Computed values

Task: estimate the r2SCAN with the RPA's correction result for a neutral Pt vacancy defect in hexagonal Al₂Pt₃Sr (P6/mmm, no. 191).
Answer: platinum vacancy energy E_vac with the random-phase approximation (RPA) correction 2.53 eV

Task: estimate the r2SCAN with the RPA's correction result for a neutral Pt vacancy defect in tetragonal Pt₅HfSi (P4/mmm, no. 123).
Answer: platinum vacancy energy E_vac with the random-phase approximation (RPA) correction 2.08 eV

Q: What does r2SCAN with the RPA's correction give for a neutral Pt vacancy in TaPt5Si (P4/mmm)?
A: The platinum vacancy energy E_vac with the random-phase approximation (RPA) correction is 1.58 eV.

Q: What does r2SCAN with the RPA's correction give for a neutral Pt vacancy defect in hexagonal Pt₃LaLi₂ (P6/mmm, no. 191)?
A: The platinum vacancy energy E_vac with the random-phase approximation (RPA) correction is 2.44 eV.

Task: estimate the r2SCAN with the RPA's correction result for a neutral Pt vacancy in RhPt (R-3m).
Answer: platinum vacancy energy E_vac with the random-phase approximation (RPA) correction 1.34 eV